With ωB97X-D3(BJ), we obtain for the transition state of the gas-phase ligand exchange NbCl5 + GeH4 → NbHCl4 + GeH3Cl (singlet path) an absolute value of the imaginary frequency of 255 cm⁻¹, a r(Nb–Ge) for the extra bond linking the two reactants of 3.28 Å, a Mayer bond order of the extra niobium–germanium bond connecting the two reactant fragments of 0.20 and a Hirshfeld partial charge summed over the first reactant's atoms of -0.08 e.
Calculations on the transition state of the gas-phase abstraction RhCl3 + GeH3 → RhCl2 + GeH3Cl (doublet path, step 1 of 2) with ωB97X-D3(BJ) yield an absolute value of the imaginary frequency of 98 cm⁻¹, a r(Rh–Ge) for the extra bond linking the two reactants of 2.66 Å, a Mayer bond order of the extra rhodium–germanium bond connecting the two reactant fragments of 0.35, a Hirshfeld partial charge summed over the first reactant's atoms of -0.20 e and a N_α − N_β on the first reactant fragment of 1.01.